Simulation summary

At the DFT (r2SCAN) level, TiGeSi(151) [#63] shows a surface energy of 1.4 J/m2.
According to r2SCAN+rVV10, Na$_{2}$In$_{2}$SiSe$_{6}$(010) [#9] has a surface energy of 0.4 J/m2.
At the r2SCAN+rVV10 level, Y$_{2}$CdSe$_{4}$(010) [#36] shows a surface energy of 0.8 J/m2.
According to DFT (r2SCAN), InAs$_{3}$O$_{9}$(101) [#33] (remark: may be polar) has a surface energy of 0.7 J/m2.
At the DFT (r2SCAN) level, Cu$_{3}$Ga$_{2}$Al$_{2}$(103) [#123] shows a surface energy of 0.9 J/m2.
At the DFT (r2SCAN) level, the (023) surface of Mg11V10O21 [Cm] (remark: may be polar) shows a surface energy of 1.9 J/m2.
At the r2SCAN+rVV10 level, the (11-20) surface of Tl6SiCS7 [R3] shows a surface energy of 0.3 J/m2.
According to r2SCAN+rVV10, Nb$_{4}$Sb$_{3}$Se$_{4}$S$_{4}$(001) [#2] has a surface energy of 0.2 J/m2.
At the r2SCAN+rVV10 level, CsGaSe$_{2}$(10$\bar{1}$) [#12] shows a surface energy of 0.2 J/m2.
At the DFT (r2SCAN) level, the (11-1) surface of Zn2Sn2AsP3 [C2] shows a surface energy of 0.8 J/m2.
At the r2SCAN+D4 level, Au$_{5}$Bi$_{2}$Sb$_{4}$(13$\bar{4}$) [#15] shows a surface energy of 0.6 J/m2.
At the r2SCAN+rVV10 level, the (110) surface of Ba3Sn(PF6)8 [Cm] shows a surface energy of 0.2 J/m2.
According to DFT (r2SCAN), AcRhSi$_{3}$(131) [#65] has a surface energy of 1.0 J/m2.
According to DFT (r2SCAN), Ca$_{3}$SbO(210) [#221] has a surface energy of 0.3 J/m2.
At the r2SCAN+rVV10 level, NiSeS(012) [#31] (remark: may be polar) shows a surface energy of 0.7 J/m2.
According to DFT (r2SCAN), LiCuZnSiS$_{4}$(101) [#7] has a surface energy of 0.5 J/m2.
According to DFT (r2SCAN), the (101) surface of RbNbTeO6 [Imma] (remark: perhaps lowered by a distortion) has a surface energy of 1.1 J/m2.
At the DFT (r2SCAN) level, Zr$_{2}$Ir$_{6}$B(311) [#225] shows a surface energy of 3.0 J/m2.
According to DFT (r2SCAN), Pt4CuB2 (01-11) [P-3m1] has a surface energy of 1.2 J/m2.
At the DFT (r2SCAN) level, Zr$_{6}$Ru$_{6}$OsAl(10$\bar{1}$1) [#148] shows a surface energy of 2.5 J/m2.
At the DFT (r2SCAN) level, MgGa$_{2}$Te$_{4}$(110) [#7] shows a surface energy of 0.4 J/m2.
At the DFT (r2SCAN) level, the (11-1) surface of YMgAlGeO6 [C2] shows a surface energy of 1.2 J/m2.
According to DFT (r2SCAN), the (001) surface of LaNi2Ga [Pmma] (no spin) has a surface energy of 0.7 J/m2.
According to DFT (r2SCAN), Li$_{3}$Ni$_{2}$Zn$_{8}$(100) [#217] (spin-unpolarized) has a surface energy of 1.0 J/m2.
At the DFT (LDA) level, orthorhombic MgSiN$_{2}$(210) (remark: may be polar) shows a surface energy of 2.4 J/m2.
According to r2SCAN+rVV10, CrIn$_{2}$SnAs$_{4}$(211) [#121] has a surface energy of 0.8 J/m2.
According to DFT (r2SCAN), Ni$_{5}$Be$_{6}$(100) [#71] (spin-unpolarized) has a surface energy of 2.4 J/m2.
At the DFT (r2SCAN) level, HfZr$_{2}$(111) [#63] shows a surface energy of 2.0 J/m2.
At the r2SCAN+rVV10 level, CsDyZnSe3 (130) [Cmcm] shows a surface energy of 0.4 J/m2.
At the DFT (r2SCAN) level, SrCa$_{2}$Te$_{2}$I$_{2}$(0001) [#166] shows a surface energy of 0.0 J/m2.
According to DFT (r2SCAN), RhIrP(331) [#216] has a surface energy of 2.0 J/m2.
At the DFT (r2SCAN) level, Mo$_{3}$In(111) [#223] shows a surface energy of 2.6 J/m2.